Simulation summary

| compound | case | functional | shortest center-to-ligand Ir-Cl distance [Å] | center-to-ligand d_max(Ir–Cl) [Å] | min ∠Cl-Ir-Cl [°] | maximum Cl–Ir–Cl valence angle [°] |
|---|---|---|---|---|---|---|
| gaseous IrCl3 | name: iridium trichloride | ωB97X-D3(BJ) | 2.178 | 2.183 | 103 | 154 |